We ran r2SCAN on Hf₅CuSb₃ [P6₃/mcm, no. 193] and found that its field gradient Vzz (Cu) is 0.77 ×10²¹ V/m², its field gradient's asymmetry (Cu) is 0.00, its quadrupole coupling size (Cu) is 4.11 MHz, its highest NQR line (Cu) is 2.05 MHz, its field gradient Vzz (Sb) is -3.78 ×10²¹ V/m² and its field gradient's asymmetry (Sb) is 0.90.